DFT results

When an O atom (in C6H17HfN2O2; bonded to H, O and Hf; donating an H bond to O) of the adsorbed product of the step O-Hf(NEtMe)3* + H2O2 → O-Hf(NEtMe)2(OOH)* + HNEtMe (earlier: Hf(NEtMe)4 binds at O-H and loses NEtMe as HNEtMe) on α-cristobalite SiO2(101) with 4.9 single silanols per nm² (coverage 0.61 per nm²) is calculated with HSE06 ΔSCF on r2SCAN+rVV10 geometries (remark: its lab check passed, but had no case like this; the product may have lower forms; less sure, as electrons probably drifted into a level that the hole pulls down), the O 1s BE (vs. E_vac of the adsorbate-free surface, one-point calibration to experiment) is 539.18 eV and the oxygen 1s core-electron binding energy shift (ΔCEBE) from the same level in the substrate is 1.23 eV.